{"compound": "Sr₃Sb₄", "space_group": "Fdd2, No. 43", "method": "r²SCAN+rVV10", "electron effective mass [m_e]": 0.25}